{"formula": "ordered Hf0.5Zr0.5O2", "sg": "P-1, #2", "case": "interstitial F atom, an ordered alloy", "xc": "DD-RSH-CAM", "remark": "the guest may have taken a host atom's site", "minimum F–Hf interatomic distance in charge state +3 [Å]": 2.15, "minimum F–Hf interatomic distance in charge state +2 [Å]": 2.14}